Sc4SeS3 [Cmmm] by r²SCAN -> G 55 GPa, E 140 GPa
LaRu2Si [Cmcm] by r²SCAN -> G 51 GPa, E 136 GPa
RuScSi [P-62m], (20-21) slab by r²SCAN -> surface energy σ 2.21 J m-2
MnPrRhSi2 [I-4m2] by r²SCAN -> enthalpy of formation -0.89 eV/atom